r²SCAN+rVV10 on rev-vdW-DF2 geometries gives an ordered monolayer of the carboxylic acid C3H6O2 (R-COOH → RCOO* + ½ H2, R = ethyl) on uncoated NiAl(110) substrate (remark: this kind of calculation missed its lab check) a surface coverage giving the lowest energy per molecule, out of 3.46 and 4.33 of 3.46 molecules/nm².
r²SCAN+rVV10 on rev-vdW-DF2 geometries predicts that an ordered monolayer of the carboxylic acid C7HF5O2 (R-COOH → RCOO* + ½ H2, R = pentafluorophenyl) on uncoated TiN(100) substrate (remark: this kind of calculation missed its lab check) has a surface density that minimises the energy per adsorbed molecule (2.8, 3.2 and 3.74 compared) of 3.74 molecules/nm².
BEEF-vdW on rev-vdW-DF2 geometries predicts that an ordered monolayer of the phosphonic acid C4H11O3P (R-PO(OH)2 → RPO3H* + H*, R = butyl, H* on a surface anion) on clean α-Al$_{2}$O$_{3}$(1$\bar{1}$02) surface (remark: this kind of calculation missed its lab check; at one density or more, protons moved, so the layer isn't quite the equation's product) has a surface coverage giving the lowest energy per molecule, out of 2.74 and 4.11 of 2.74 molecules/nm².
rev-vdW-DF2 predicts that an ordered monolayer of the carboxylic acid C12H24O3 (R-COOH → RCOO* + ½ H2, R = 11-hydroxyundecyl) on bare Au(111) substrate (remark: this kind of calculation missed its lab check; without the herringbone reconstruction) has a surface density that minimises the energy per adsorbed molecule (3.92, 4.58 and 5.49 compared) of 5.49 molecules/nm².
optB88-vdW on rev-vdW-DF2 geometries predicts that an ordered monolayer of the sulfonic acid C8H18O3S (R-SO3H → RSO3* + H*, R = octyl, H* on a surface anion) on bare rutile TiO$_{2}$(110) (remark: this kind of calculation missed its lab check; sensitive to the slab's thickness; at one density or more, not every molecule is bonded to the surface; at one density or more, protons moved, so the layer isn't quite the equation's product) has a surface density that minimises the energy per adsorbed molecule (2.61, 3.49 and 5.23 compared) of 2.61 molecules/nm².
r²SCAN+rVV10 on rev-vdW-DF2 geometries predicts that an ordered monolayer of the sulfonic acid C18H38O3S (R-SO3H → RSO3* + H*, R = octadecyl, H* on a surface anion) on uncoated AlN(10$\bar{1}$0) substrate (remark: this kind of calculation missed its lab check) has a surface density that minimises the energy per adsorbed molecule (2.59, 3.24 and 4.32 compared) of 3.24 molecules/nm².
rev-vdW-DF2 gives an ordered monolayer of the phosphonic acid C10H6F17O3P (R-PO(OH)2 → RPO3* + H2, R = 1H,1H,2H,2H-perfluorodecyl) on bare Ag(111) substrate (remark: this kind of calculation missed its lab check) a surface density that minimises the energy per adsorbed molecule (2.32, 2.78 and 3.47 compared) of 3.47 molecules/nm².
BEEF-vdW on rev-vdW-DF2 geometries predicts that an ordered monolayer of C6H6O (R-OH → RO* + H*, R = phenyl, H* on a surface anion) on bare GaN(10-10) (remark: this kind of calculation missed its lab check) has a surface density that minimises the energy per adsorbed molecule (2.43, 3.04 and 4.06 compared) of 3.04 molecules/nm².
BEEF-vdW on rev-vdW-DF2 geometries gives an ordered monolayer of the sulfonic acid C8H18O3S (R-SO3H → RSO3* + H*, R = octyl, H* on a surface anion) on uncoated RuO$_{2}$(110) substrate (remark: this kind of calculation missed its lab check; r2SCAN+rVV10's magnetism here may be an artefact; at one density or more, not every molecule is bonded to the surface; at one density or more, protons moved, so the layer isn't quite the equation's product; at one density or more, without spin, though the layer may be magnetic) a surface density that minimises the energy per adsorbed molecule (2.55, 3.4 and 5.1 compared) of 2.55 molecules/nm².
r²SCAN+rVV10 on rev-vdW-DF2 geometries gives an ordered monolayer of the silanetriol C10H7F17O3Si (O-H* + R-Si(OH)3 → O-Si(OH)2R* + H2O, R = 1H,1H,2H,2H-perfluorodecyl) on Si(111), with one OH on each top Si atom (remark: this kind of calculation missed its lab check; the silanes aren't cross-linked) a surface density that minimises the energy per adsorbed molecule (2.23, 2.61 and 3.13 compared) of 3.13 molecules/nm².
r²SCAN+rVV10 on rev-vdW-DF2 geometries gives an ordered monolayer of the sulfonic acid C6H6O3S (R-SO3H → RSO3* + H*, R = phenyl, H* on a surface anion) on uncoated MgO(100) substrate (remark: this kind of calculation missed its lab check) a surface density that minimises the energy per adsorbed molecule (3.25, 3.79 and 4.55 compared) of 3.79 molecules/nm².
r²SCAN+rVV10 on rev-vdW-DF2 geometries gives an ordered monolayer of the thiol C6H6S (R-SH → RS* + ½ H2, R = phenyl) on bare W(110) substrate (remark: this kind of calculation missed its lab check; at one density or more, a ring has leant over, and binds through its carbons) a surface density that minimises the energy per adsorbed molecule (3.54, 4.04 and 4.72 compared) of 4.04 molecules/nm².
BEEF-vdW on rev-vdW-DF2 geometries predicts that an ordered monolayer of the thiol C8H18S (R-SH → RS* + ½ H2, R = octyl) on bare Ni(111) substrate (remark: this kind of calculation missed its lab check) has a surface density that minimises the energy per adsorbed molecule (3.85, 4.81 and 5.5 compared) of 5.50 molecules/nm².
BEEF-vdW on rev-vdW-DF2 geometries gives an ordered monolayer of the thiol C6H5F9S (R-SH → RS* + ½ H2, R = 1H,1H,2H,2H-perfluorohexyl) on bare RuAl(110) (remark: this kind of calculation missed its lab check; r2SCAN+rVV10's magnetism here may be an artefact) a surface density that minimises the energy per adsorbed molecule (2.28, 2.66 and 3.19 compared) of 3.19 molecules/nm².
BEEF-vdW on rev-vdW-DF2 geometries predicts that an ordered monolayer of the thiol C18H38S (R-SH → RS* + H*, R = octadecyl, H* on a surface anion) on bare m-ZrO$_{2}$(001) surface (remark: this kind of calculation missed its lab check; at one density or more, includes a rearrangement of the surface) has a surface coverage giving the lowest energy per molecule, out of 2.48 and 3.73 of 2.48 molecules/nm².
BEEF-vdW on rev-vdW-DF2 geometries gives an ordered monolayer of the carboxylic acid C8H8O2 (R-COOH → RCOO* + H*, R = benzyl, H* on a surface anion) on bare rutile SnO2(110) (remark: this kind of calculation missed its lab check; sensitive to the slab's thickness; at one density or more, not every molecule is bonded to the surface; at one density or more, protons moved, so the layer isn't quite the equation's product) a surface density that minimises the energy per adsorbed molecule (2.33, 3.11 and 4.66 compared) of 2.33 molecules/nm².